Calculations on the band of the Hf-N stretch of N bonded to two C and Hf (mixed with the torsion of CH3 bonded to C; one mode per cell) at the reacting site after the step O-H* + Hf(NEt2)4 → O-Hf(NEt2)3* + HNEt2 on hydroxylated α-cristobalite SiO₂(101) (single silanols, 4.9 OH/nm²) (simulation cell of 1.6 nm²) with rev-vdW-DF2 (remark: not checked against measurements; the product may have lower forms; less sure, as it couples to atoms that were held) yield an infrared intensity (per cell, field normal to the surface) of 0.1 km/mol.